First-principles data

tetragonal ordered Cu3Sn0.5Ge0.5 [P4/mmm, tetragonal] by DFT-PBEsol → density of states N(E) averaged over approximately EF ± 0.2 eV 0.315 states/eV per atom, Voigt–Reuss–Hill shear modulus 45.47 GPa, isotropic Young's modulus in the Voigt–Reuss–Hill (VRH) scheme 123.0 GPa, C11 186.8 GPa, C12 110.6 GPa, C13 117.3 GPa
tetragonal Ti2Cu3 [P4/nmm, tetragonal], +3.38% shear strain between [100] and [001] by DFT (r2SCAN) → density of states N(E) averaged over approximately EF ± 0.2 eV 0.341 states/eV per atom, spin polarization around the Fermi energy -0.71 %, largest on-site spin moment 0.363 Bohr magnetons, strain energy per atom 4.129 meV atom⁻¹, τ 2.859 GPa
Y2C electride [R-3m], +5.4% shear strain between [0001] and [11-20] by DFT (r2SCAN) → density of states N(E) averaged over approximately EF ± 0.2 eV 0.750 states/eV per atom, average Fermi velocity 2.258 10⁵ m/s, strain energy per atom 3.017 meV atom⁻¹, τ 0.739 GPa
monoclinic IrNi3 [C2/m, monoclinic] by DFT-PBEsol → density of states N(E) averaged over approximately EF ± 0.2 eV 1.556 states/eV per atom, average Fermi velocity 2.142 10⁵ m/s, spin polarization around the Fermi energy -14.73 %, largest on-site spin moment 0.534 Bohr magnetons
Pd2Ag [I4/mmm] by DFT-PBEsol → density of states N(E) averaged over approximately EF ± 0.2 eV 1.150 states/eV per atom, average Fermi velocity 3.079 10⁵ m/s, Voigt–Reuss–Hill shear modulus 56.36 GPa, isotropic Young's modulus in the Voigt–Reuss–Hill (VRH) scheme 152.4 GPa, C11 277.2 GPa, C12 93.53 GPa
orthorhombic CsCoS2 [Immm, orthorhombic] by DFT-PBEsol → density of states N(E) averaged over approximately EF ± 0.2 eV 0.684 states/eV per atom, spin polarization around the Fermi energy -34.59 %, largest on-site spin moment 0.444 Bohr magnetons
Ni2TeSe6 [P-31m] by DFT-PBEsol → density of states N(E) averaged over approximately EF ± 0.2 eV 0.523 states/eV per atom, Voigt–Reuss–Hill shear modulus 25.42 GPa, isotropic Young's modulus in the Voigt–Reuss–Hill (VRH) scheme 68.24 GPa, C11 127.2 GPa, C12 51.55 GPa, C13 58.23 GPa
Nb3Mn2Ag [P4/mmm] by hybrid DFT (HSE06) → density of states N(E) averaged over approximately EF ± 0.2 eV 0.548 states/eV per atom
hexagonal TiMoCo6 [P-6m2, hexagonal], -2% biaxial strain in the (0001) plane by DFT-PBEsol → density of states N(E) averaged over approximately EF ± 0.2 eV 0.884 states/eV per atom, strain energy per atom 17.26 meV atom⁻¹, mean in-plane stress σ∥ (positive = tensile) -12.55 GPa
tetragonal WGa [I4_1/amd, tetragonal] by DFT-PBEsol → density of states N(E) averaged over approximately EF ± 0.2 eV 0.545 states/eV per atom
UPdIn [P-62m] by BEEF-vdW → density of states N(E) averaged over approximately EF ± 0.2 eV 1.678 states/eV per atom, spin polarization around the Fermi energy 62.47 %, largest on-site spin moment 2.391 Bohr magnetons [measured: ordered moment = 1.5 μB (ZrNiAl type, single crystal, for U, square-up +-++- structure below 8.5 K, neutron diffraction)]
cubic Cr3In [Pm-3n, cubic] by WC → density of states N(E) averaged over approximately EF ± 0.2 eV 0.860 states/eV per atom
trigonal HfV2SiC4 [P3m1, trigonal], at 16 GPa by TPSS → density of states N(E) averaged over approximately EF ± 0.2 eV 0.607 states/eV per atom
tetragonal NiBiNO [P4/nmm, tetragonal], at 6 GPa by r2SCAN+rVV10 → density of states N(E) averaged over approximately EF ± 0.2 eV 0.211 states/eV per atom
hexagonal ordered Mg0.875Zn0.125 [P-6m2, hexagonal], +1% uniaxial strain along [1-100], other dimensions held by DFT-PBEsol (remark: doubtful) → density of states N(E) averaged over approximately EF ± 0.2 eV 0.330 states/eV per atom
BaCu2P2 [I4/mmm] by SOGGA → density of states N(E) averaged over approximately EF ± 0.2 eV 0.470 states/eV per atom
orthorhombic Sc3CuO [Cmcm, orthorhombic], at 1.5 GPa by DFT (r2SCAN) → density of states N(E) averaged over approximately EF ± 0.2 eV 0.828 states/eV per atom
Sc3In [Pm-3m] by vdW-DF2 → density of states N(E) averaged over approximately EF ± 0.2 eV 1.965 states/eV per atom, average Fermi velocity 1.576 10⁵ m/s, Voigt–Reuss–Hill shear modulus 28.69 GPa, isotropic Young's modulus in the Voigt–Reuss–Hill (VRH) scheme 73.92 GPa, C11 88.34 GPa, C12 43.09 GPa
orthorhombic Cu3InO6 [Cmmm, orthorhombic] by BEEF-vdW → density of states N(E) averaged over approximately EF ± 0.2 eV 0.616 states/eV per atom, spin polarization around the Fermi energy -1.01 %, largest on-site spin moment 0.444 Bohr magnetons
cubic CoNi7 [Fm-3m, cubic] by DFT (LDA) → density of states N(E) averaged over approximately EF ± 0.2 eV 1.528 states/eV per atom, spin polarization around the Fermi energy -79.78 %, largest on-site spin moment 1.604 Bohr magnetons
cubic Mn (elemental manganese) [Pm-3n, cubic] by DFT (r2SCAN) → density of states N(E) averaged over approximately EF ± 0.2 eV 1.741 states/eV per atom
tetragonal CaPdAl2Ge [I4mm, tetragonal] by DFT-PBEsol → density of states N(E) averaged over approximately EF ± 0.2 eV 0.257 states/eV per atom
orthorhombic RuCuAl [Imma, orthorhombic], -0.5% uniaxial strain along [001] by DFT (r2SCAN) → density of states N(E) averaged over approximately EF ± 0.2 eV 0.529 states/eV per atom, spin polarization around the Fermi energy -27.95 %, largest on-site spin moment 0.993 Bohr magnetons, strain energy per atom 0.262 meV atom⁻¹, axial stress under uniaxial loading (tensile positive) -1.280 GPa
monoclinic B4N2PAs [Cm, monoclinic], on the lattice of B4N2PSb by vdW-DF-cx → density of states N(E) averaged over approximately EF ± 0.2 eV 0.204 states/eV per atom